{"compound": "PtSeTe", "space_group": "No. 156", "system": "two-dimensional (2D) nanosheet, 2-layer slab", "method": "rev-vdW-DF2", "remark": "doubtful", "work function Φ [eV]": 5.33}
{"compound": "Li3Ag3Sn2", "space_group": "No. 25", "system": "In substitutional on Sn (site 1 of 2), 1/8 substitution", "method": "GGA-PBE", "cell length a [Å]": 4.777, "b [Å]": 6.117, "lattice parameter c [Å]": 5.033, "mean distance between the dopant and its 12 nearest neighbours [Å]": 2.978, "relative change in volume per atom [%]": 0.001}
{"compound": "TiNbSiGe (010) surface", "space_group": "No. 8", "system": "9.1 Å thick", "method": "GGA-PBE", "work function Φ [eV]": 4.18}
{"compound": "Si3CGe2 (100) surface", "space_group": "No. 44", "system": "7.2 Å thick", "method": "MS2", "calculated band gap [eV]": 0.26}
{"compound": "Pb2Ti2O5S", "space_group": "No. 38", "method": "PW91", "me* [m0]": 1.06}
{"compound": "MnB2", "space_group": "No. 191", "system": "Hf substitutional on Mn, 1/8 substitution", "method": "GGA-PBEsol", "ΔE_sub [eV]": -0.89}
{"compound": "GaAl2As3", "space_group": "Imm2", "system": "(010) surface, 6.1 Å film", "method": "GGA-PBE", "specific surface energy [J/m²]": 0.77}
{"compound": "KBi4O6I", "space_group": "P6/mmm", "method": "r²SCAN", "calculated band gap [eV]": 2.49}
{"compound": "beta-Sn3N4", "system": "neutral Sn monovacancy, 28 atoms per supercell", "method": "HSEsol", "calculated maximum gap around the Fermi energy [eV]": 0.634, "calculated HOMO-LUMO gap [eV]": 0.634, "total magnetization of the cell [μ_B]": 4, "largest atomic spin magnetic moment [μ_B]": 0.671, "measured": "undoped Sn3N4 (γ, spinel, Fd-3m): band gap 1.6 eV (direct, approximate)"}
{"compound": "NiSi2", "space_group": "Fm-3m", "system": "(111) surface, 12.4 Å film", "method": "GGA-PBE", "work function Φ [eV]": 4.56, "measured": "NiSi2 (Fm-3m): work function 5.03 eV"}
{"compound": "1T-HfS2", "system": "two-dimensional (2D) nanosheet, 4-layer slab", "method": "optB88-vdW", "direction-averaged hole mass mh (harmonic mean) [m0]": 2.329}
{"compound": "ordered Ge0.375Si0.625", "space_group": "No. 6", "method": "r²SCAN", "cell length a [Å]": 6.752, "b [Å]": 3.907, "lattice parameter c [Å]": 6.755}